Simulation summary

1. GaAlNP (Pmm2): DFT-PBEsol G_VRH 64.30 GPa, E_VRH 164.0 GPa, VRH Poisson's ratio 0.275, H_V (empirical estimate) 9.710 GPa
2. Mo3VS2Te6 (Pmm2): DFT (LDA) G_VRH 27.26 GPa, E_VRH 68.12 GPa, VRH Poisson's ratio 0.249